Q: What does HSE06 give for β-molybdenum digermanide (I4/mmm)?
A: The bulk modulus B is 188 GPa.

Task: estimate the r2SCAN result for AlNb3N (Cmcm).
Answer: bulk modulus B 209 GPa

Task: estimate the PBEsol result for Sn2AuNi9 (P4/mmm).
Answer: bulk modulus B 195 GPa

Q: What does PET-MAD-S 1.6 (machine-learned potential) give for K4Na2AsBi (P-6m2)?
A: The bulk modulus B is 14 GPa.

Task: estimate the HSE06 result for Al4Pt3IrSr2 (P-4m2).
Answer: bulk modulus B 109 GPa

Task: estimate the PET-MAD-S 1.6 (machine-learned potential) result for Sn4AlMg3 (Pmmm).
Answer: bulk modulus B 46 GPa

Task: estimate the PBEsol result for Cu2YLaSi2 (P-3m1).
Answer: bulk modulus B 97 GPa

Q: What does MACE-MPA-0 (machine-learned potential) give for SnNiCo (P-62m)?
A: The bulk modulus B is 140 GPa.